DFT results

crystal; symmetry; case; method; result
wurtzite zinc sulphide; #186; shear strain of +1.2% between the [1-100] and [11-20] directions; PET-OMAD-S+D3(BJ) (machine-learned potential); "energy relative to the unstrained structure 0.268 meV atom⁻¹; τ_shear 0.396 GPa"
trigonal Ni4PtRh5; #156; under uniaxial strain of -1.2% in the [0001] direction; SevenNet-0 (machine-learned potential); "energy relative to the unstrained structure 1.476 meV atom⁻¹; uniaxial stress σ (positive in tension) -2.951 GPa"
orthorhombic ordered Mg0.2Zn0.8O; #71; (001)-plane biaxial strain: +1%; MACE-MPA-0+D3(BJ) (machine-learned potential); "energy relative to the unstrained structure 1.954 meV atom⁻¹; mean in-plane normal stress in the tension-positive convention 3.154 GPa"
CuZr2Sb3; P-4m2; +1% biaxial strain in the (001) plane; SevenNet-l3i5 (machine-learned potential); "energy relative to the unstrained structure 1.208 meV atom⁻¹; mean in-plane normal stress in the tension-positive convention 0.768 GPa"